Computed values

At the rev-vdW-DF2 level, a neutral vacancy on the molybdenum sublattice (VMo) in hexagonal MoS4Sn (#187) (24-atom host supercell, chemical potentials taken from the elemental phases) shows an energy of formation of 5.95 eV.

At the WC level, a neutral vacancy on the niobium sublattice (VNb) in trigonal C3NbTa2 (#164) (24-atom host supercell, chemical potentials taken from the elemental phases) (remark: doubtful: it includes the strain energy of another functional's geometry) shows an energy of formation of 4.81 eV.

At the r²SCAN level, a neutral vacancy on the lutetium sublattice (VLu) in B2 IrLu (#221) (Ir-rich limit, 32-atom supercell) shows an energy of formation of 2.45 eV.

At the MACE-MPA-0 (machine-learned potential) level, a neutral vacancy on the oxygen sublattice (VO) (6-fold site) in tetragonal HfO6RuSr2 (#87) (30-atom host supercell, chemical potentials taken from the elemental phases) shows an energy of formation of 4.61 eV.

At the MACE-MPA-0 (machine-learned potential) level, a neutral vacancy on the oxygen sublattice (VO) (site 4 of 4) in orthorhombic Hf2O8TiZr (#35) (24-atom host supercell, chemical potentials taken from the elemental phases) shows an energy of formation of 5.12 eV.

According to PBEsol, a neutral Ge-on-C antisite (site 2 of 2) in Si3C2Ge (P3m1) (24-atom cell, from the pure elements) has an energy of formation of 1.16 eV.

At the SCAN level, a neutral vacancy on the potassium sublattice (VK) in cubic KPb2 (#227) (K-rich limit, 24-atom supercell) (remark: doubtful: it includes the strain energy of another functional's geometry) shows an energy of formation of 1.94 eV.

According to SevenNet-l3i5 (machine-learned potential), a neutral vacancy on the sulfur sublattice (VS) (next to 2 Pt and 1 Sn) in monoclinic PtSSe3Sn (#6) (24-atom host supercell, chemical potentials taken from the elemental phases) (remark: doubtful: it includes the strain energy of another functional's geometry) has an energy of formation of 0.91 eV.

According to PET-OMAD-S (machine-learned potential), a neutral Te interstitial in WMoTe4 (P-6m2) (under -1.5% of biaxial strain in the (0001) plane, 24-atom cell, from the pure elements) (remark: doubtful: it includes the strain energy of another functional's geometry) has an energy of formation of 3.10 eV.

According to PBEsol, a neutral vacancy on the niobium sublattice (VNb) (next to 2 Ge and 8 Si) in monoclinic GeNbSi3W (#6) (24-atom host supercell, chemical potentials taken from the elemental phases) has an energy of formation of 3.85 eV.

According to SevenNet-0 (machine-learned potential), a neutral interstitial hydrogen atom (H_i) in rock-salt AsY (#225) (Y-rich limit, 32-atom supercell) has an energy of formation of 0.28 eV.

At the PBE level, a neutral vacancy on the aluminum sublattice (VAl) (site 4 of 4) in trigonal Al2InN3 (#156) (36-atom host supercell, chemical potentials taken from the elemental phases) (remark: doubtful: it includes the strain energy of another functional's geometry) shows an energy of formation of 8.34 eV.

At the PBE level, a neutral vacancy on the tellurium sublattice (VTe) (site 2 of 3) in a sheet of ordered Sb2Se0.5Te2.5 (20-atom host supercell, chemical potentials taken from the elemental phases) shows an energy of formation of 1.20 eV.

At the PET-OMat-S (machine-learned potential) level, a neutral vacancy on the nickel sublattice (VNi) in marcasite-type NiSb2 (Ni-rich limit, 24-atom supercell) shows an energy of formation of 1.51 eV.

At the PBEsol level, a neutral vacancy on the oxygen sublattice (VO) (next to 1 O, 1 Pb and 2 Ti) in orthorhombic O8PbTi3 (#65) (24-atom host supercell, chemical potentials taken from the elemental phases) shows an energy of formation of 1.31 eV.

At the PBE+D3 level, neutral tin on the silicon site (SnSi) (site 1 of 2) in trigonal ordered Sn0.5Si0.5C (#156) (32-atom host supercell, chemical potentials taken from the elemental phases) (remark: doubtful: it includes the strain energy of another functional's geometry) shows an energy of formation of 1.71 eV.

According to PBE+D3(BJ), neutral phosphorus on the antimony site (PSb) in trigonal In3P2Sb (#156) (24-atom host supercell, chemical potentials taken from the elemental phases) has an energy of formation of -0.45 eV.

According to PBEsol, neutral zinc on the indium site (ZnIn) in orthorhombic GaInO4Zn (#74) (28-atom host supercell, chemical potentials taken from the elemental phases) has an energy of formation of 1.88 eV.

According to PET-OMat-S (machine-learned potential), a neutral vacancy on the silicon sublattice (VSi) (site 4 of 10) in rhombohedral Ge2Si5 (#160) (Ge-rich limit, 42-atom supercell) has an energy of formation of 3.49 eV.

At the vdW-DF-cx level, neutral tin on the titanium site (SnTi) in trigonal Se6Sn2Ti (#164) (36-atom host supercell, chemical potentials taken from the elemental phases) (remark: doubtful: it includes the strain energy of another functional's geometry) shows an energy of formation of 2.48 eV.

At the r²SCAN level, a neutral vacancy on the silicon sublattice (VSi) (next to 1 Ge and 3 Si) in trigonal GeSi2 (#156) (Ge-rich limit, 24-atom supercell) (remark: doubtful: it includes the strain energy of another functional's geometry) shows an energy of formation of 3.43 eV.

At the PET-OMat-S (machine-learned potential) level, neutral yttrium on the niobium site (YNb) in orthorhombic B4NbY (#47) (24-atom host supercell, chemical potentials taken from the elemental phases) shows an energy of formation of 0.64 eV.

According to RPBE, a neutral Ru vacancy in WRu (P-6m2) (36-atom cell, Ru-rich) (remark: doubtful: it includes the strain energy of another functional's geometry) has an energy of formation of 2.60 eV.

According to r²SCAN, the neutral tungsten self-interstitial (W_i) in hexagonal MoSe2Te2W (#187) (24-atom host supercell, chemical potentials taken from the elemental phases) (remark: doubtful: it includes the strain energy of another functional's geometry) has an energy of formation of 4.56 eV.